[LDA] MgCo2B2 (I4/mmm): volume = 9 Å3/atom
[PET-OMat-S (machine-learned potential)] FeSbO₄ (C2): volume = 22 Å3/atom